{"compound": "Mg6Ag2Ga", "space_group": "P-3m1", "system": "neutral Ag antisite on the Mg site (Ag_Mg) (next to 4 Ag, 3 Ga and 7 Mg), 36-atom supercell, elemental reference states", "method": "PET-MAD-S 1.6 (machine-learned potential)", "E_form [eV]": 0.24}
{"compound": "CuSbF6", "space_group": "P-31c", "system": "Zn substituting for Cu, 1 in 6", "method": "mBEEF", "remark": "doubtful: it includes the strain energy of another functional's geometry", "substitutional energy [eV]": -1.27}
{"compound": "Sr2HfTiO6", "space_group": "C2/m", "system": "In on the Ti site (In_Ti), 1/4 substitution", "method": "WC", "remark": "doubtful: it includes the strain energy of another functional's geometry", "substitutional energy [eV]": 7.67}
{"compound": "In7P2Sb5", "space_group": "P1", "system": "neutral vacancy on the P sublattice (V_P) (site 1 of 2), 28-atom supercell, elemental reference states", "method": "r2SCAN+D3(BJ)-ATM", "E_form [eV]": 2.46}